Simulation summary

WC-type ZrSe (P-6m2) by r²SCAN => volume 20.1 Å³/atom
Si5CGe4 (I-4m2), at 12 GPa by GFN1-xTB (tight binding) => volume 18.2 Å³/atom
cadmium tin selenide Cd5Sn3Se8 (R-3m, #166), ε_biax = -3% in the (0001) plane by PBEsol (remark: without LO-TO splitting) => highest zone-center phonon frequency 161 cm-1
monoclinic Ga2O3, ε_biax = -3% in the (001) plane by r²SCAN => mean lattice thermal conductivity at 300 K 22.38 W/(m K), mean lattice thermal conductivity at 300 K with a single isotope of each element 22.69 W/(m K); vs experimental value: unstrained Ga2O3 (β, C2/m): thermal conductivity 21 W/(m K)
Ta3In (P4/mmm) by PET-OMat-S (machine-learned potential) (remark: without LO-TO splitting) => highest zone-center phonon frequency 182 cm-1
PbHg4S5 (Imm2) by MACE-MPA-0 (machine-learned potential) => shear modulus (Hill average) 5.28 GPa, Young's modulus (Hill average) 15.18 GPa, Poisson's ratio (Hill average) 0.438, longitudinal speed of sound in a polycrystal 2.650 km/s, transverse speed of sound in a polycrystal 0.883 km/s, elastic Debye temperature 97.71 K
sodium gallium germanide NaGaGe (P63/mmc, #194) by PBEsol => theoretical band gap 0.33 eV
ordered ZnS0.4Te0.6 (I-4m2, #119) by PBEsol => theoretical band gap 1.12 eV
intermetallic TaW3Mo4 (Pmmm, #47) by PET-OMat-S (machine-learned potential) => shear modulus (Hill average) 120.7 GPa, Young's modulus (Hill average) 314.0 GPa, Poisson's ratio (Hill average) 0.301, longitudinal speed of sound in a polycrystal 5.442 km/s, transverse speed of sound in a polycrystal 2.903 km/s, elastic Debye temperature 381.7 K
intermetallic CaLa2Li3 (P4/mmm, #123) by r²SCAN => density of states within about 0.2 eV of the Fermi level 1.229 states/eV per atom
Ge2 Ni3 Pd3 Si1 (P-62m, #189) by HISS+SOC => density of states within about 0.2 eV of the Fermi level 0.187 states/eV per atom
strontium zinc bismuth arsenide Sr2ZnBiAs (Cmc21, #36) by HSEsol => mean electron effective mass 0.50 m_e